DFT results

At the LAK on r2SCAN geometries level, an In atom (bonded to 5 O; to 6 O without the defect; 3.63 Å from the defect) at interstitial H (charge -1; as H on metal; nearest metals In at 1.8 Å, In at 2.1 Å, Ga at 2.7 Å, Ga at 2.8 Å and In at 3.2 Å) in amorphous mixed oxide of indium, gallium and zinc in the atomic proportions 2:3:1 (remark: such values missed their lab check, which had only other elements; a learned potential made the glass; the structure isn't a minimum in HSE06; usually not the lowest form at this charge; includes a lasting rearrangement of the glass) shows a quadrupole coupling C_Q of ¹¹⁵In of 200 MHz.
According to r2SCAN, a Ga atom (bonded to 5 O; 2.94 Å from the defect) at an O vacancy holding two H (charge 0; as two H on metals; the missing O was bonded to 3 Ga; nearest metals Ga at 1.9 Å, Ga at 2.2 Å, Ga at 2.6 Å, Ga at 2.7 Å and Ga at 2.9 Å) in amorphous Ga2O3 (remark: such values missed their lab check; a learned potential made the glass) has a quadrupole coupling C_Q of ⁷¹Ga of 16.2 MHz and a field-gradient asymmetry η of 0.55.
According to HSE06 on r2SCAN geometries, a Ga atom (neighbours O at 1.84, 1.90 and 1.91 Å; H at 1.62 Å; nearest metal Ga at 2.86 Å; 1.62 Å from the defect) at an O vacancy holding one H (charge 0; as H on metal; the missing O was bonded to 2 Ga and 1 Zn; nearest metals Ga at 1.7 Å, Ga at 1.9 Å, Zn at 2.0 Å, Zn at 3.1 Å and Ga at 3.3 Å) in gallium zinc oxide (amorphous, 2 Ga per 1 Zn) (remark: a learned potential made the glass; it may ionize in a larger cell; this form is never the stable one in HSE06) has a net s spin on the atom (in its PAW sphere) of -0.005 electrons, a net p spin on the atom (in its PAW sphere) of 0.004 electrons and a net d spin on the atom (in its PAW sphere) of 0.012 electrons.
According to r2SCAN, a pair made of aluminum incorporated on the lanthanum sublattice and nitrogen incorporated on the oxygen sublattice in A-La2O3 (charge +4, at a 4-fold site of O, C1 symmetry, atom: the defect's Al, with 3 O, 1 N and 1 La as neighbours) has an on-site force constant (stiffest axis, with all other atoms held) of 32.3 eV/Å², an on-site force constant (middle axis, with all other atoms held) of 26.6 eV/Å² and an on-site force constant (softest axis, with all other atoms held) of 19.9 eV/Å².
At the r2SCAN level, mercury incorporated on the aluminum sublattice in corundum (Al2O3) (total magnetic moment 0 μB for q = -1 and 1 μB for q = -2) shows a mass-weighted displacement ΔQ between the charge states (-1/-2) of 2.13 amu^½ Å and a largest displacement of an atom between the charge states (-1/-2) of 0.12 Å.
According to LDA, a 3-layer stack of α-In2Se3 (fourfold side down) in AbBcA CaAbC BcCaB stacking (anion positions in capital letters, lowest atomic plane first) (remark: not checked against measurements; rough, as the gap is nearly or fully closed; the LDA lacks long-range dispersion) has an interlayer binding energy (per interface) of 11.65 meV/Å².
According to RPBE//rev-vdW-DF2, SiH3Cl(ad) → SiH3(ad) + Cl(ad) on Co/Si-terminated CoSi(100) precovered with CO at 3.4 × 10¹⁴ cm⁻² (slab cell with a surface area of 1.17 nm²) (remark: the barrier may be too high, as the path starts above the reactants' lowest state; the clean surface's value is doubtful) has an energy of the transition state less that on the clean surface, both relative to the gas of 0.13 eV.
According to transition-state theory on RPBE with r2SCAN+rVV10's prefactor, a single Mg adatom at a B step (with a triangular microfacet) of Ir(111) (remark: the same calculation in r2SCAN+rVV10 missed its lab check on barriers) has a rate per path of descending the step by a hop (25 °C) of 3.4e+06 s⁻¹, a rate per path of descending the step by a hop (100 °C) of 5.5e+07 s⁻¹, a rate per path of descending the step by a hop (250 °C) of 1.3e+09 s⁻¹ and a rate per path of descending the step by a hop (400 °C) of 7.5e+09 s⁻¹.
At the transition-state theory on RPBE//r2SCAN+rVV10 level, the etch step (*N)2SnF2 + HF(g) + H2O(g) → (*N)SnF3···*NH + H2O(g) (HF adding across the Sn-N back bond, with H2O as the proton's relay; once the site has reacted with 1 HF; Sn in place of the reacting Si atom; the site also has a dative bond to *NH2) on β-Si3N4(0001) slab capped with 6.0 NH2/nm² and 6.0 NH/nm² (A_cell = 1.50 nm²) (remark: r2SCAN+rVV10 missed its lab check on barriers; a proton is already shared or passed in the adsorbed state) shows a log10 of the rate constant of crossing the barrier in s⁻¹ (from the adsorbed state, 25 °C) of -3.2, a log10 of the rate constant of crossing the barrier in s⁻¹ (from the adsorbed state, 250 °C) of 3.0 and a log10 of the rate constant of crossing the barrier in s⁻¹ (from the adsorbed state, 600 °C) of 6.3.
According to r2SCAN+rVV10, the reaction Al-O-H* + LaCp3 → Al-O-La(C5H5)2* + CpH (next cycle's ligand exchange; following O-H* + AlMe3 → O-AlMe2* + CH4 and then O-AlMe2* + H2O → O-AlMe(OH)* + CH4 and then O-AlMe(OH)* + H2O → O-Al(OH)2* + CH4; the grafted Al is bonded to one O and one OH of the surface) on hydroxylated α-cristobalite SiO2(101) (single silanols, 4.9 OH/nm²) (A_cell = 1.63 nm²) (remark: the reference surface relaxed to a lower form; the starting fragment isn't quite the equation's) has a H-C distance at the transition state (a bond that the reaction forms) of 1.37 Å, a La-O distance at the transition state (a bond that the reaction forms) of 2.54 Å, a O-H distance at the transition state (a bond that the reaction breaks) of 1.28 Å, a La-C distance at the transition state (a bond that the reaction breaks, shortest of 5) of 2.93 Å, a La-C distance at the transition state (a bond that the reaction breaks, longest of 5) of 3.17 Å and a lower bound on the transition state's imaginary frequency of 1020 cm-1.
According to r2SCAN+rVV10//rev-vdW-DF2, the reaction Cu(P(CH3)3)(acac)(g) + 7 AlH(CH3)2(g) → CuAl2(s) + Al(acac)(CH3)2(g) + 4 Al(CH3)3(g) + P(CH3)3(g) + 7/2 H2(g) (acac: acetylacetonate) (remark: this method missed its lab check, putting depositions too far uphill) has an electronic reaction energy of -6.48 eV, a reaction free energy with each gas at 1 bar (200 °C) of -6.40 eV, a reaction free energy with each gas at 1 bar (300 °C) of -6.42 eV and a reaction free energy with each gas at 1 bar (400 °C) of -6.43 eV.
According to RPBE on r2SCAN geometries, amorphous Ru72B28 with one added Ga atom (atom relaxed after insertion at the largest voids, unweighted mean over sites) (remark: not checked against measurements; a learned potential made the glass; other atoms move most in some hops) has a solution energy at the easiest hop's saddle (against bulk Ga) of 1.73 eV.